Calculated properties

gaseous Ru(C6H6)2, name: bis(benzene)ruthenium by PBE0-D3(BJ)//ωB97X-D3(BJ) (remark: not checked against measurements; the ion is at best metastable; a dipole-bound anion wouldn't show in this basis) -> adiabatic electron affinity (rearranged anion) 0.00 eV